Simulation summary

(100) RbSrSb surface (P4/nmm), 14.0 Å slab by HSE06 -> conduction band minimum below the vacuum level 2.25 eV
(10-10) KIBr2 surface (R-3m), 9.1 Å slab by HSE06 -> conduction band minimum below the vacuum level 3.92 eV
(0001) hexagonal YH3O3 surface, 7.0 Å slab by vdW-DF-cx -> conduction band minimum below the vacuum level 1.14 eV
CaPb2O2Cl2, neutral Cl vacancy defect in a sheet, periodic cell with 35 atoms by HSE06 (remark: doubtful) -> conduction band minimum below the vacuum level 2.96 eV